Simulation summary

We ran PET-OMAD-S (machine-learned potential) on HfCoGe (Pnma) (+1% uniaxial strain along [010]) and found that its elastic strain energy is 0.558 meV/atom and its applied uniaxial stress (σ > 0 for tension) is 1.252 GPa.
We ran r²SCAN on double perovskite Cs2KTbCl6 and found that its average volume per atom is 35 Å3/atom.
When SrCd2As2 (P-3m1, trigonal) (-0.8% uniaxial strain along [0001]) is calculated with SevenNet-0 (machine-learned potential), the average volume per atom is 27 Å3/atom.
We ran r²SCAN on MgV5O12 (C2, monoclinic) (-2% uniaxial strain along [100]) (remark: doubtful: the gap is so narrow that the bands may be crossed or inverted) and found that its calculated energy band gap is 0.1 eV.